Simulation summary

ZnLiPO4 in I-4, tetragonal / AFQMC / cohesive energy: 4.863 eV/atom
Zn2CaP2 in P-3m1, trigonal / LDA / reciprocal of the direction-averaged inverse hole effective mass: 0.215 m_e
PdPtLa2P2 in P-6m2, hexagonal, (0001) biaxial strain, ε = +1% / PET-OMat-S (machine-learned potential) / lowest zone-center optical phonon frequency (negative if imaginary): 66.57 cm-1
RhCa2 in I4/mcm, tetragonal / HSE06 / calculated band gap: 0.00 eV
PbY2CdO6 in R3, rhombohedral / SevenNet-l3i5 (machine-learned potential) / mean atomic volume: 14.9 Å³/atom
RbK3Ge2As4 in Cm, monoclinic / PBEsol (remark: doubtful) / εs: 12.5
Zn3SeTe2 in Imm2, orthorhombic / HSE06 (remark: doubtful: it includes the strain energy of another functional's geometry) / formation energy per atom: -0.68 eV/atom
MoTiS2Se2 in P-6m2, hexagonal / r2SCAN+rVV10 (remark: without LO-TO splitting) / highest optical phonon frequency at Γ: 401 cm-1